Calculated properties

compound & space group & theory & density [g/cm³] & energy above competing phases [meV/atom] & cohesive energy [eV/atom] \\
\hline
TaVO₅ & Pnma, orthorhombic & r2SCAN & 4.50 & -39 & 6.67 \\